First-principles data

- Mn3Co2O5 [No. 166]: PBE energy of formation -1.0 eV per atom
- 2H-SiC [No. 186]: SCAN (remark: doubtful: it includes the strain energy of another functional's geometry) energy of formation -0.3 eV per atom [lab value: SiC (3C, F-43m): formation enthalpy = -62.7 kJ/mol, or -0.325 eV/atom (298 K)]
- B2 WMo [No. 221], started as CsCl type: PET-OMat-S (machine-learned potential) energy of formation 0.0 eV per atom
- ZnSiSb2 [No. 160]: LDA (remark: doubtful: it includes the strain energy of another functional's geometry) energy of formation 0.1 eV per atom
- CrMnTe2 [Pmma], started as Pmma: r²SCAN (remark: doubtful: it relaxed to a cell whose proportions differ from the given one's by over 8%) energy of formation -0.4 eV per atom
- Pt2GeSi [P21/c]: MACE-MPA-0 (machine-learned potential) energy of formation -0.6 eV per atom
- Pd4GeSi3 [No. 146]: PET-OMat-S (machine-learned potential) energy of formation -0.4 eV per atom
- YSc2Al2N5 [No. 160]: r²SCAN (remark: doubtful: it includes the strain energy of another functional's geometry) energy of formation -1.7 eV per atom
- Pb3HfSn2O9 [No. 65]: SCAN (remark: doubtful: it includes the strain energy of another functional's geometry) energy of formation -2.0 eV per atom
- ScTi2BiO6 [No. 146]: PBEsol energy of formation -2.7 eV per atom
- AuFeP [No. 189]: LDA (remark: doubtful: it includes the strain energy of another functional's geometry) energy of formation 0.4 eV per atom
- MgZnV2F10 [No. 5]: r²SCAN energy of formation -3.2 eV per atom